Q: What does r²SCAN with spin–orbit coupling give for N2PtS2 (C2/m, #12)?
A: The intrinsic Seebeck coefficient at 900 K is -637 uV/K.

Task: estimate the HSE06 with spin–orbit coupling result for BaSrMgP2 (Cmc21).
Answer: undoped thermopower at 900 K with ∇T along c 61 uV/K

Q: What does r²SCAN with spin–orbit coupling give for CuPS3 (P42/mnm, #136) (remark: The undoped crystal's own electrons and holes change the coefficient by 10 μV/K or more up to 10¹⁸ per cm³ at 900 K, and the second set's often at heavier doping and lower temperature too. Those values hang on the gap, and on giving electrons and holes the same relaxation time. r2SCAN usually makes a gap too narrow)?
A: The intrinsic Seebeck coefficient at 600 K is 269 uV/K.

Q: What does r²SCAN with spin–orbit coupling give for magnesium boronitride (Mg3BN3) (P63/mmc, #194)?
A: The intrinsic Seebeck coefficient at 900 K is -796 uV/K.

Q: What does r²SCAN with spin–orbit coupling give for O11Pb9Ti (P4, #75)?
A: The intrinsic Seebeck coefficient at 900 K is -829 uV/K.

Q: What does r²SCAN with spin–orbit coupling give for AgF5Zn2 (Cmcm, #63)?
A: The undoped thermopower at 900 K with ∇T along a is -554 uV/K, the Seebeck coefficient S_b of the undoped material at 900 K is -1049 uV/K and the undoped thermopower at 900 K with ∇T along c is -1032 uV/K.

Task: estimate the r²SCAN with spin–orbit coupling result for CuKS (Pnma, #62).
Answer: undoped thermopower at 900 K with ∇T along a -1140 uV/K, Seebeck coefficient S_b of the undoped material at 900 K -173 uV/K and undoped thermopower at 900 K with ∇T along c -1128 uV/K

Task: estimate the r²SCAN with spin–orbit coupling result for GaGeS (R-3m, #166) (remark: The undoped crystal's own electrons and holes change the coefficient by 10 μV/K or more up to 10¹⁸ per cm³ at 600 K and up to 10¹⁹ at 900 K, and the second set's often at heavier doping and lower temperature too. Those values, of which some even have their sign reversed, hang on the gap, and on giving electrons and holes the same relaxation time. r2SCAN usually makes a gap too narrow. HSE06 gives these bands a gap of 0.67 eV).
Answer: undoped thermopower at 600 K with ∇T along a 9 uV/K

Task: estimate the HSE06 with spin–orbit coupling result for CdPd3O4 (Pm-3n).
Answer: intrinsic Seebeck coefficient at 300 K -211 uV/K, intrinsic Seebeck coefficient at 600 K -101 uV/K and intrinsic Seebeck coefficient at 900 K -53 uV/K

Q: What does HSE06 with spin–orbit coupling give for Ba5O2P2 (Ima2, #46)?
A: The undoped thermopower at 900 K with ∇T along a is -739 uV/K, the Seebeck coefficient S_b of the undoped material at 900 K is -857 uV/K and the undoped thermopower at 900 K with ∇T along c is -643 uV/K.

Task: estimate the r²SCAN with spin–orbit coupling result for Li5NaSn4 (R3m, #160) (remark: The undoped crystal's own electrons and holes change the coefficient by 10 μV/K or more up to 10²¹ per cm³ at 300 K, up to 10²¹ at 600 K and up to 10²¹ at 900 K, and the second set's often at heavier doping and lower temperature too. Those values, of which some even have their sign reversed, hang on the overlap, and on giving electrons and holes the same relaxation time. r2SCAN can close a real gap. HSE06 gives these bands no gap).
Answer: undoped thermopower at 900 K with ∇T along c 1 uV/K

Q: What does HSE06 with spin–orbit coupling give for Mo3Se6Te2W (P3m1, #156)?
A: The undoped thermopower at 900 K with ∇T along c is -812 uV/K.

Q: What does HSE06 with spin–orbit coupling give for CaGeZn (P-6m2, #187)?
A: The intrinsic Seebeck coefficient at 900 K is 0 uV/K.

Task: estimate the r²SCAN with spin–orbit coupling result for Ba3SrSn2 (Ibam) (remark: The undoped crystal's own electrons and holes change the coefficient by 10 μV/K or more up to 10¹⁸ per cm³ at 300 K, up to 10¹⁹ at 600 K and up to 10²⁰ at 900 K, and the second set's often at heavier doping and lower temperature too. Those values hang on the gap, and on giving electrons and holes the same relaxation time. r2SCAN usually makes a gap too narrow).
Answer: Seebeck coefficient S_b of the undoped material at 300 K -70 uV/K and Seebeck coefficient S_b of the undoped material at 900 K -254 uV/K

Q: What does r²SCAN with spin–orbit coupling give for MoO6Rh2 (P42/mnm, #136) (remark: The undoped crystal's own electrons and holes change the coefficient by 10 μV/K or more up to 10²¹ per cm³ at 300 K, up to 10²¹ at 600 K and up to 10²¹ at 900 K, and the second set's often at heavier doping and lower temperature too. Those values, of which some even have their sign reversed, hang on the overlap, and on giving electrons and holes the same relaxation time. r2SCAN can close a real gap. HSE06 gives these bands a gap of 0.63 eV)?
A: The intrinsic Seebeck coefficient at 600 K is -7 uV/K.

Q: What does HSE06 with spin–orbit coupling give for Se2Te (P21, #4)?
A: The Seebeck coefficient S of the undoped material at 900 K along the axis of second-highest conductivity is -9 uV/K.

Task: estimate the r²SCAN with spin–orbit coupling result for potassium diuranate (K2U2O7) (P21/c, #14).
Answer: intrinsic Seebeck coefficient at 900 K -48 uV/K

Q: What does r²SCAN with spin–orbit coupling give for CdMg6O8Zn (P4/mmm, #123)?
A: The undoped thermopower at 900 K with ∇T along a is -113 uV/K and the undoped thermopower at 900 K with ∇T along c is -1249 uV/K.

Task: estimate the HSE06 with spin–orbit coupling result for Cu3VTeS3 (R3m).
Answer: intrinsic Seebeck coefficient at 900 K 637 uV/K

Q: What does r²SCAN with spin–orbit coupling give for CuSSe2SrY (Cmcm, #63)?
A: The undoped thermopower at 600 K with ∇T along a is -448 uV/K, the Seebeck coefficient S_b of the undoped material at 600 K is -364 uV/K and the undoped thermopower at 600 K with ∇T along c is -327 uV/K.

Task: estimate the r²SCAN with spin–orbit coupling result for AgBaSb (P63/mmc, #194) (remark: The undoped crystal's own electrons and holes change the coefficient by 10 μV/K or more up to 10¹⁸ per cm³ at 300 K, up to 10¹⁹ at 600 K and up to 10¹⁹ at 900 K, and the second set's often at heavier doping and lower temperature too. Those values hang on the gap, and on giving electrons and holes the same relaxation time. r2SCAN usually makes a gap too narrow. HSE06 gives these bands a gap of 0.33 eV).
Answer: undoped thermopower at 300 K with ∇T along c 1 uV/K and undoped thermopower at 600 K with ∇T along c 5 uV/K

Task: estimate the HSE06 with spin–orbit coupling result for beta-ruthenium tetraphosphide (P-1, #2).
Answer: intrinsic Seebeck coefficient at 900 K 13 uV/K

Task: estimate the r²SCAN with spin–orbit coupling result for AsLaPd (P63/mmc, #194) (remark: The undoped crystal's own electrons and holes change the coefficient by 10 μV/K or more up to 10²⁰ per cm³ at 300 K, up to 10²⁰ at 600 K and up to 10²⁰ at 900 K, and the second set's often at heavier doping and lower temperature too. Those values, of which some even have their sign reversed, hang on the overlap, and on giving electrons and holes the same relaxation time. r2SCAN can close a real gap. HSE06 gives these bands no gap).
Answer: intrinsic Seebeck coefficient at 900 K 7 uV/K

Q: What does HSE06 with spin–orbit coupling give for InTeS (P21/c)?
A: The intrinsic Seebeck coefficient at 600 K is -37 uV/K and the intrinsic Seebeck coefficient at 900 K is -19 uV/K.

Task: estimate the r²SCAN with spin–orbit coupling result for cotunnite-type thorium disulphide.
Answer: undoped thermopower at 600 K with ∇T along a -199 uV/K and Seebeck coefficient S_b of the undoped material at 600 K 219 uV/K

Q: What does r²SCAN with spin–orbit coupling give for PSbSr2Zn (P21/m, #11) (remark: The undoped crystal's own electrons and holes change the coefficient by 10 μV/K or more up to 10¹⁸ per cm³ at 900 K, and the second set's often at heavier doping and lower temperature too. Those values hang on the gap, and on giving electrons and holes the same relaxation time. r2SCAN usually makes a gap too narrow. HSE06 gives these bands a gap of 0.97 eV)?
A: The Seebeck coefficient S of the undoped material at 600 K along the axis of second-highest conductivity is -150 uV/K, the Seebeck coefficient S of the undoped material at 900 K along the axis of second-highest conductivity is -59 uV/K, the thermopower S at 600 K (undoped, direction of third-highest electrical conductivity) is 80 uV/K and the thermopower S at 900 K (undoped, direction of third-highest electrical conductivity) is 23 uV/K.

Q: What does r²SCAN with spin–orbit coupling give for GeSnTe2 (Pnma, #62) (remark: The undoped crystal's own electrons and holes change the coefficient by 10 μV/K or more up to 10¹⁸ per cm³ at 300 K, up to 10¹⁹ at 600 K and up to 10²⁰ at 900 K, and the second set's often at heavier doping and lower temperature too. Those values, of which some even have their sign reversed, hang on the gap, and on giving electrons and holes the same relaxation time. r2SCAN usually makes a gap too narrow. HSE06 gives these bands a gap of 0.47 eV)?
A: The undoped thermopower at 300 K with ∇T along c is -223 uV/K, the undoped thermopower at 600 K with ∇T along c is -158 uV/K and the undoped thermopower at 900 K with ∇T along c is -159 uV/K.

Q: What does r²SCAN with spin–orbit coupling give for Ba2BiMgSb (Cmc21, #36) (remark: The undoped crystal's own electrons and holes change the coefficient by 10 μV/K or more up to 10¹⁸ per cm³ at 900 K, and the second set's often at heavier doping and lower temperature too. Those values hang on the gap, and on giving electrons and holes the same relaxation time. r2SCAN usually makes a gap too narrow. HSE06 gives these bands a gap of 0.82 eV)?
A: The intrinsic Seebeck coefficient at 300 K is -116 uV/K.

Q: What does HSE06 with spin–orbit coupling give for AlSeSn (R-3m, #166)?
A: The intrinsic Seebeck coefficient at 300 K is -11 uV/K and the intrinsic Seebeck coefficient at 600 K is -18 uV/K.

Task: estimate the r²SCAN with spin–orbit coupling result for GeSe3TeZr (Cmc21, #36) (remark: The undoped crystal's own electrons and holes change the coefficient by 10 μV/K or more up to 10¹⁸ per cm³ at 600 K and up to 10¹⁹ at 900 K, and the second set's often at heavier doping and lower temperature too. Those values hang on the gap, and on giving electrons and holes the same relaxation time. r2SCAN usually makes a gap too narrow. HSE06 gives these bands a gap of 0.86 eV).
Answer: intrinsic Seebeck coefficient at 300 K 13 uV/K and intrinsic Seebeck coefficient at 900 K 8 uV/K

Task: estimate the HSE06 with spin–orbit coupling result for La2S5Sn (Pbam, #55).
Answer: undoped thermopower at 300 K with ∇T along a -100 uV/K and undoped thermopower at 600 K with ∇T along a 14 uV/K

Task: estimate the HSE06 with spin–orbit coupling result for CuInS2 (R3m).
Answer: intrinsic Seebeck coefficient at 300 K -46 uV/K, intrinsic Seebeck coefficient at 600 K -36 uV/K and intrinsic Seebeck coefficient at 900 K -29 uV/K